At the r2SCAN+rVV10 level, KNaIrBr6 in P312 shows a N(E_F) of 0.51 per eV per atom.

According to r2SCAN, Y11Ni4Al9 in Cmmm has a N(E_F) of 0.46 per eV per atom.

At the r2SCAN level, Nb3W2Mo2 in R-3m shows a N(E_F) of 0.47 per eV per atom.

At the r2SCAN level, NdB2C2 in P4/mbm shows a N(E_F) of 0.19 per eV per atom.